Computed values

- surface reaction Si₃H₈* + I* ⟶ SiH₃SiH₂SiH₂* + HI* over Si-terminated Mo₃Si(110) with 5.9 nm⁻² of preadsorbed I, cell cross-section 1.35 nm^2: rev-vdW-DF2 (remark: this method missed its lab check on clean surfaces' barriers; the layer rearranges into a higher form than its reference, and a lower one may exist) E_TS − E(separately adsorbed products) 1.52 eV